First-principles data

formula, case, theory, remark, slab energy in excess of the bulk crystal divided by the total area of both surfaces [J m-2], ΔE vs. bulk monoclinic (P21/c) [meV per cation], absolute vacuum-level difference between the two surfaces [eV]
isolated slab with 4 metal-atom layers built from bulk P42/nmc Hf0.5Zr0.5O2 in the (001) orientation, "indexed on a 3.6 × 3.6 × 5.2 Å cell, Hf and Zr in alternate planes, in-plane lattice relaxed, with areas as cut, bare", r2SCAN on r2SCAN+rVV10 geometries, "not checked against measurements; the film left that phase as it relaxed, and what it became depends on the search", 0.925, 483.8, 0.00
free-standing (101) slab of nonpolar orthorhombic (Pbcn) HfO2 with 3 cation layers, "clean slab, indexed to a 4.9 × 5.7 × 5.2 Å bulk cell", HSE06 on r2SCAN+rVV10 geometries, "not checked against measurements; the film left that phase as it relaxed, and what it became depends on the search", 1.257, 1132.4, 0.02